Calculations on SbAs$_{3}$O$_{4}$F$_{4}$ [P1] with rVV10 yield a bulk modulus K of 18 GPa.
Calculations on Ta$_{3}$NbNi$_{4}$Ga$_{4}$ [P-43m] with DFT-PBEsol yield a bulk modulus K of 181 GPa.